{"compound": "isolated Ti impurity in HfO2 at Δμ(O) = −2.8 eV", "method": "HSE06", "remark": "Fermi level 2 eV below the conduction edge", "formation energy [eV]": 0.329}